DFT results

| Formula | System | Method | Remark | Result |
|---|---|---|---|---|
| Cl diffusion along the Σ3 (112)[1-10] symmetric tilt grain boundary in fcc Ir | - | r2SCAN | this method missed its lab check | energy of the substitutional Cl above the most stable state of Cl there 0.00 eV; energy of the pair of substitutional Cl and a vacancy on Ir sites above the most stable state of Cl there 0.57 eV; energy of the Cl interstitial or interstitialcy above the most stable state of Cl there 2.00 eV |
| Cl diffusion along the bcc Mo Σ5[001](210) STGB | - | RPBE | the same calculation in r2SCAN missed its lab check | energy of the substitutional Cl above the most stable state of Cl there 0.00 eV; energy of the Cl interstitial or interstitialcy above the most stable state of Cl there 0.68 eV |
| Cl diffusion in bulk Rh | - | PBEsol | the same calculation in r2SCAN missed its lab check | energy of the substitutional Cl above the most stable state of Cl there 0.00 eV; energy of the pair of substitutional Cl and a vacancy on Rh sites above the most stable state of Cl there 0.79 eV; energy of the Cl interstitial or interstitialcy above the most stable state of Cl there 2.51 eV |
| diffusion of Cl along the coincidence interface between Ir(111) and N-terminated TiN(111) | matched at 16:13 surface cells, rotated by 13.9°, TiN strained by 0.8% and 0.8% | RPBE | the same calculation in r2SCAN missed its lab check; an idealized interface | energy of the substitutional Cl above the most stable state of Cl there 0.00 eV; energy of the pair of substitutional Cl and a vacancy on Ir sites above the most stable state of Cl there 0.68 eV; energy of the Cl interstitial or interstitialcy above the most stable state of Cl there 1.00 eV |